First-principles data

[LDA on r²SCAN geometries] TiAl (titanium monoaluminide) (space group P4/mmm, no. 123), superlattice intrinsic stacking fault on (111), fault vector 1/6[11-2], 3% tensile strain normal to the plane, including work against the constant stress (remark: the same calculation in r2SCAN missed its lab check): fault energy = 179 mJ/m²